When gaseous HfF(NMe2) (name: (dimethylamido)fluorohafnium) is calculated with ωB97M-V//ωB97X-D3(BJ), the Hf 6s share of the orbital emptied by vertical ionization is 66 %, the Hf 5d share of the orbital emptied by vertical ionization is 25 %, the share of the orbital emptied by vertical ionization that lies outside the free atoms' occupied shells is 6 % and the root-mean-square radius of the orbital emptied by vertical ionization is 1.9 Å.